First-principles data

When ordered ZnGeAs$_{0.5}$P$_{1.5}$ (space group C2, #5) is calculated with r2SCAN meta-GGA, the V/N is 21 Å³ per atom.
When Mg$_{8}$NbSb$_{3}$N$_{12}$ (space group P2, #3) is calculated with r2SCAN meta-GGA, the bulk elastic modulus is 172 GPa.
We ran r2SCAN+rVV10 on a (10$\bar{1}$2)-oriented Ti$_{2}$SiC MAX phase surface and found that its workfunction is 3.5 eV.
We ran r2SCAN+rVV10 on Al8Cr7Se20 (space group C2/m) (remark: the magnetic order is undecided) and found that its max. atomic moment is 3.52 μB, its volume magnetization μ$_{0M}$ is 0.38 T, its abs((N_↑ − N_↓)/(N_↑ + N_↓)) at E$_{F}$ is 100 % and its energy change from FM to the most stable non-FM ordering is 0.0 meV per magnetic atom.